DFT results

BeO (wurtzite) (unstrained) was studied in r2SCAN+rVV10 (remark: not checked against measurements), where its electromechanical coupling kt² equals 0.2 %.

Within PBEsol, wurtzite-type GaN with calcium substituted on 25% and titanium on 25% of the cation sites (zero stress, one Ga24Ca12Ti12N48 special quasirandom structure (SQS)) (remark: not checked against measurements) is found to have an electromechanical coupling kt² of 8.7 %.

wurtzite AlN with Zn on 8.33% of the cation sites and Hf on 8.33% of the cation sites ((0001) film at -1% biaxial strain, one quasi-random Al40Zn4Hf4N48 cell) was studied in LDA (remark: the same calculation in r2SCAN+rVV10 missed its lab check), where its electromechanical coupling kt² equals 8.0 %.

wurtzite-type AlN with zinc substituted on 12.5% and tin on 12.5% of the cation sites (zero stress, one Al36Zn6Sn6N48 special quasirandom structure (SQS)) was studied in PBEsol (remark: the same calculation in r2SCAN+rVV10 missed its lab check), where its electromechanical coupling kt² equals 6.4 %.

Within r2SCAN, wurtzite AlN with Y on 8.33% of the cation sites ((0001) film at +1% biaxial strain, one quasi-random Al44Y4N48 cell) (remark: the same calculation in r2SCAN+rVV10 missed its lab check) is found to have an electromechanical coupling kt² of 10.7 %.

Within r2SCAN+rVV10, wurtzite GaN with 8.33% Sc on the cation sublattice (zero stress, one Ga44Sc4N48 special quasirandom structure (SQS)) (remark: not checked against measurements) is found to have an electromechanical coupling kt² of 2.8 %.

Within r2SCAN+rVV10, wurtzite-type GaN with zinc substituted on 25% and silicon on 25% of the cation sites (zero stress, one Ga24Zn12Si12N48 special quasirandom structure (SQS)) (remark: not checked against measurements) is found to have an electromechanical coupling kt² of 1.6 %.

wurtzite-type GaN with magnesium substituted on 12.5% and hafnium on 12.5% of the cation sites (zero stress, one Ga36Mg6Hf6N48 special quasirandom structure (SQS)) was studied in r2SCAN+rVV10 (remark: not checked against measurements), where its electromechanical coupling kt² equals 7.3 %.